DFT results

According to r²SCAN, Li₃O₃₁Ta₁₂ (space group Pm) has an elastic shear modulus of 81 GPa and an elastic modulus (E) of 207 GPa. At the r²SCAN level, Se₄TiV₂ (space group C2/m) shows a compression modulus of 72 GPa.